Calculated properties

AlCuPtMn, (110) thin film, ≈11 Å thick, Al → Ga substitution at the outermost Al sites | HISS | calculated bandgap energy 0.0 eV
H2MnP2O7 (No. 15), phosphorus-site silicon (Si_{P}), sublattice concentration 1/8 | r2SCAN | ΔE_sub -1.0 eV